Simulation summary

formula & space group & theory & remark & alloy formation enthalpy from the R3m parent compounds SnGe$_4$SSe$_4$ and SnGe$_4$STe$_4$ [meV/atom] \\
\hline
monoclinic ordered Sn$_{0.2}$Ge$_{0.8}$S$_{0.2}$Te$_{0.1}$Se$_{0.7}$ & Pm & PET-OMat-S (machine-learned potential) & doubtful & 3.262 \\